4H-carborundum, Tc-on-Si substitution, 4H polytype, charge +1, spin 1, on the quasi-cubic site of Si, about C3v symmetry, nucleus: Si with 4 C at 1.88 to 1.90 Å, 3.15 Å from the atom with the most spin, mean of 9 alike by PBEsol on HSE06 geometries (remark: the isotropic part lacks core polarization) -> isotropic hyperfine constant a(²⁹Si) -21.3 MHz, ²⁹Si anisotropic hyperfine parameter b (with A∥ = a + 2b) -2.12 MHz
elemental silicon, Te–O defect pair (Te_Si–O_i), charge +1, spin 1/2, about Cs symmetry, nucleus: Si with 4 Si at 2.35 to 2.36 Å, 5.78 Å from the atom with the most spin, mean of 2 alike by r2SCAN on HSE06 geometries (remark: probably depends on the cell's size; the isotropic part lacks core polarization) -> isotropic hyperfine constant a(²⁹Si) -22.2 MHz, ²⁹Si anisotropic hyperfine parameter b (with A∥ = a + 2b) -0.37 MHz